Calculated properties

r2SCAN+rVV10 gives Hf/W(110), single adatom at a close-packed step (remark: this method missed its lab check on barriers; the slab's magnetism may be an artefact) a hopping barrier along the step's foot of 0.646 eV, a Ehrlich-Schwoebel barrier by a hop (descent saddle less terrace saddle) of 1.709 eV and a Ehrlich-Schwoebel barrier by exchange (descent saddle less terrace saddle) of 1.617 eV.